SnSiO4 in Cmmm by r2SCAN -> volumetric mass density 5.903 g/cm³, mean nearest-neighbour (NN) spacing 1.834 Å, unit cell dimension a 6.254 Å, cell parameter along the b axis 6.427 Å, c-axis lattice parameter 2.950 Å, avg. NN distance at the Si site (6 neighbors) 1.827 Å
orthorhombic Ti₂WCN₂ in Imm2 by PBEsol -> volumetric mass density 9.124 g/cm³, mean nearest-neighbour (NN) spacing 2.098 Å, unit cell dimension a 3.015 Å, cell parameter along the b axis 4.240 Å, c-axis lattice parameter 9.101 Å, avg. NN distance at the W site (6 neighbors) 2.146 Å
cubic Sn₅C₃ in P-43m by PBEsol -> volumetric mass density 6.522 g/cm³, mean nearest-neighbour (NN) spacing 2.320 Å, unit cell dimension a 5.432 Å, avg. NN distance at the C site (4 neighbors) 2.279 Å
rhombohedral PbAl₂ZrO₆ in R32 by PBE -> volumetric mass density 6.912 g/cm³, mean nearest-neighbour (NN) spacing 1.991 Å, unit cell dimension a 5.344 Å, c-axis lattice parameter 13.06 Å, avg. NN distance at the Zr site (3 neighbors) 2.074 Å
IrPd2NiSi4 in Pm by PBEsol -> volumetric mass density 8.649 g/cm³, mean nearest-neighbour (NN) spacing 2.371 Å, unit cell dimension a 8.033 Å, cell parameter along the b axis 3.439 Å, c-axis lattice parameter 8.048 Å, β (conventional cell) 95.75 °
cubic TaNbCo₄ in F-43m, -0.8% uniaxial deformation along [001] by PBE -> volumetric mass density 11.19 g/cm³, mean nearest-neighbour (NN) spacing 2.500 Å, minimum first-shell coordination distance d_min of Ta 2.769 Å, longest Ta bond length in the first coordination shell 2.907 Å, avg. transverse strain εT 0.259 %
SrGa2As2 in P21/c by PBEsol -> volumetric mass density 5.308 g/cm³, mean nearest-neighbour (NN) spacing 2.614 Å, unit cell dimension a 7.242 Å, cell parameter along the b axis 9.720 Å, c-axis lattice parameter 7.454 Å, β (conventional cell) 116.0 ° [expt.: SrGa2As2 (monoclinic, P2/m): density 5.175 g/cm³ (200 K, X-ray density)]
HgZnSSe in P3m1 by PBEsol -> volumetric mass density 6.569 g/cm³, mean nearest-neighbour (NN) spacing 2.455 Å, unit cell dimension a 4.024 Å, avg. NN distance at the Hg site (4 neighbors) 2.603 Å
orthorhombic PbGeSiN₄ in I2₁2₁2₁ by PBEsol -> volumetric mass density 6.995 g/cm³, mean nearest-neighbour (NN) spacing 1.819 Å, unit cell dimension a 6.902 Å, cell parameter along the b axis 7.073 Å, c-axis lattice parameter 7.078 Å, avg. NN distance at the Pb site (4 neighbors) 2.137 Å
cubic Ca₃Cd₈ in Im-3m by r2SCAN -> volumetric mass density 6.050 g/cm³, mean nearest-neighbour (NN) spacing 3.033 Å, unit cell dimension a 10.38 Å, average distance from the Cd site to its first coordination shell 3.159 Å
CuBF4 in Cmcm by PBE -> volumetric mass density 2.911 g/cm³, mean nearest-neighbour (NN) spacing 1.499 Å, c-axis lattice parameter 6.132 Å
hexagonal caesium sulfide in P6₃/mmc by PBEsol -> volumetric mass density 4.539 g/cm³, mean nearest-neighbour (NN) spacing 3.481 Å, unit cell dimension a 5.733 Å, c-axis lattice parameter 7.656 Å, avg. NN distance at the S site (3 neighbors) 3.310 Å [expt.: Cs2S (Pnma): density 4.19 g/cm³ (direct density measurement)]